First-principles data

crystal, space group, system, theory, remark, E_surf [J/m^2], experiment
CuNi2Co2(10-11) surface, "R-3m, rhombohedral", film thickness 8.5 Å, LDA, doubtful: it includes the strain energy of another functional's geometry, 3.2, -
AlNbTiC(11-20) surface, "P63mc, hexagonal", film thickness 7.7 Å, PET-MAD-S 1.6 (machine-learned potential), -, 2.7, -
NiCoGeSi(100) surface, "P21, monoclinic", film thickness 4.6 Å, PBEsol, doubtful: it includes the strain energy of another functional's geometry, 1.4, -
Si3C(110) surface, "Imm2, orthorhombic", film thickness 6.5 Å, r²SCAN, -, 1.6, -
ordered Hf0.5Ti0.5Si2(010) surface, "Amm2, orthorhombic", film thickness 3.6 Å, PBE, -, 1.9, -
ordered Cd0.5Zn0.5Te(11-20) surface, "R3m, rhombohedral", film thickness 4.4 Å, PBEsol, -, 0.2, -
ThCr2Si2-type Pd2BaAs2(100) surface, -, film thickness 4.5 Å, LDA, doubtful: it includes the strain energy of another functional's geometry, 0.9, -
Cu(111) surface, -, film thickness 12.4 Å, PBEsol, -, 1.6, "Cu (Fm-3m): mean surface energy 1.6 J/m² (just below melting point, approximate)"